compound	case	method	remark	surface stress along the cell's 5.06 Å edge (positive if tensile) [N/m]	surface stress perpendicular to the cell's 5.06 Å edge (positive if tensile) [N/m]	magnitude of the shear surface stress along the cell's 5.06 Å edge [N/m]
a free-standing (100) film of 6 cation layers cut from antipolar orthorhombic (Pbca) Hf0.5Zr0.5O2	indexed on a 10.0 × 5.2 × 5.1 Å cell, Hf and Zr in alternate planes, with 3 H2O taken up on each face per 27 Å² cell	r2SCAN+rVV10	not checked against measurements	-1.50	-1.30	0.00